Simulation summary

DD-PBE0 on HSE06 geometries run on 3C-SiC (F-43m), copper substitutional on silicon (Cu_Si), 3C polytype, charge -1, spin 1, about C3v symmetry finished: total net spin on carbon atoms = 1.30 electrons, total net spin on copper atoms = 0.57 electrons, total net spin on silicon atoms = 0.13 electrons
DD-PBE0 on HSE06 geometries run on diamond (C), magnesium-tin pair (Mg_C–Sn_C), charge +2, spin 1, about C3v symmetry (remark: probably depends on the cell's size) finished: total net spin on carbon atoms = 1.95 electrons, total net spin on magnesium atoms = 0.03 electrons, total net spin on tin atoms = 0.02 electrons